Computed values

Compound, Symmetry, System, Theory, Electronic density of states near the Fermi level (within about 0.4 eV) [states/eV per atom]
La2Zn4Al3Si, C222, "Ga_Zn (site 2 of 3), 1 in every 12 substituted", HSE06, 0.216